Calculated properties

Crystal & Space group & Case & Theory & Remark & Result \\
\hline
interstitial H near the interfaces of ZrO$_2$ on an interfacial SiO$_2$ layer on Si(001) & - & interface 2, first SiO$_2$/ZrO$_2$ contact, site 0.4 Å inside a-ZrO$_2$, coordinated by 1 O at q = +1, by 2 Zr at q = -1 & HISS & one site in one model; one charge is only metastable; includes a wider rearrangement of the stack; the H stays a proton, with its electrons on the stack's own atoms; the same calculation in HSE06 missed its lab check & Fermi energy relative to the Si VBM at which charge states +1 and 0 are equally stable 1.96 eV \\
monoclinic Ga$_2$O$_3$ & - & K at the Ga position (K$_{\mathrm{Ga}}$), Ga sublattice position coordinated by 6 O atoms, mean separation 2.00 Å, total spin magnetization 0 μB (charge state 0), 1 μB (charge state -1) & HISS & a lower electronic state was found; one charge is never the lowest (negative U); one vibration describes it poorly; such values missed their lab check & Huang–Rhys factor in charge state 0, starting from the geometry of charge state -1 42; ħΩ (charge 0, 0/-1 configuration coordinate) 85 meV; ħΩ (charge -1, 0/-1 configuration coordinate) 37 meV \\
the reaction cyclo[CH(O)CHCHCHCH]* + O* → cyclo[CCHCH(O)CHCH]* + OH* on Rh(100) & - & - & harmonic transition-state theory on r2SCAN+rVV10//rev-vdW-DF2 & the same calculation in rev-vdW-DF2 missed its lab check on barriers & log10 of the forward rate coefficient in s⁻¹ per surface site at 200 °C, for unit coverages of the reactants -2.3; log10 of the forward rate coefficient in s⁻¹ per surface site at 300 °C, for unit coverages of the reactants 0.3; log10 of the forward rate coefficient in s⁻¹ per surface site at 400 °C, for unit coverages of the reactants 2.1; 300 °C reverse rate constant per site at unit coverages, log10(k/s⁻¹) 3.8 \\
the reaction RuCp2* + H* → Ru(Cp)* + CpH* on Al-terminated RuAl(100) precovered with 16.1 H per nm² & - & 1.61 nm² cell & r2SCAN+rVV10//rev-vdW-DF2 & the same calculation in rev-vdW-DF2 missed its lab check on clean surfaces' barriers; the layer rearranges into a higher form than its reference, and a lower one may exist; DFT didn't follow the whole path & reaction barrier referenced to the separately adsorbed reactants 1.56 eV \\
SnF4(001) & - & reaction Sn(OCH3)3* + F* + Si(CH3)3(OCH3)(g) → Sn(OCH3)4* + SiF(CH3)3(g) at a top Sn atom (originally bonded to 6 F), 1.65 nm² cell & RPBE//r2SCAN+rVV10 & not checked against measurements; a state may be metastable & reaction energy ΔE for taking up the ligand 0.28 eV \\
NbN & Fm-3m & stretched along [111] with all other stress components relaxed to a constant 2 GPa hydrostatic tension, stress and strain in excess of their hydrostatic values & r2SCAN meta-GGA & in r2SCAN the structure is unstable, or nearly so, even before it's strained & ε$_{trans}$ (⊥ load, ⊥ [1-10]) at ε$_{axial}$ = +1% -0.4 %; ε$_{trans}$ (⊥ load, ⊥ [1-10]) at ε$_{axial}$ = +2.5% -1.0 %; ε$_{trans}$ (⊥ load, ⊥ [1-10]) at ε$_{axial}$ = +5% -1.9 %; ε$_{trans}$ (⊥ load, ⊥ [1-10]) at ε$_{axial}$ = +7.5% -2.8 %; ε$_{trans}$ (⊥ load, ⊥ [1-10]) at ε$_{axial}$ = +10% -3.6 %; ε$_{trans}$ (⊥ load, ⊥ [1-10]) at ε$_{axial}$ = +12.5% -4.6 % \\
amorphous In-Ga-Zn oxide (In:Ga:Zn = 2:1:3) & - & Ga atom (bonded to 4 O; 2.33 Å from the defect) at an O vacancy holding two H (charge +2; as one H on metal and a hydroxyl; the missing O was bonded to 1 Ga and 3 Zn; nearest metals Zn at 1.9 Å, Zn at 2.0 Å, Zn at 2.3 Å, Ga at 3.1 Å and Zn at 3.4 Å) & LAK on r2SCAN geometries & such values missed their lab check; a learned potential made the glass & NQCC C_Q for Ga-71 -19.6 MHz \\
gaseous GeCl3(StBu) & - & name: (tert-butanethiolato)trichlorogermane & binary-encounter-Bethe (BEB) theory on G0W0 levels//ωB97X-D3(BJ) & not checked against measurements & electron-impact TICS at 70 eV 28.3 Å²; electron-impact TICS at 100 eV 27.0 Å²; electron-impact TICS at 200 eV 20.8 Å²; electron-impact TICS at 500 eV 11.9 Å²; electron-impact TICS at 1000 eV 7.11 Å² \\